First-principles data

1. rocksalt SrO, under biaxial strain of -1.6% in the (001) plane: PBEsol static dielectric constant 18.8 [measured: unstrained SrO (cubic, Fm-3m): static permittivity 13.3]
2. 2H-AgAlO2, under biaxial strain of +1.5% in the (11-20) plane: PBEsol static dielectric constant 10.9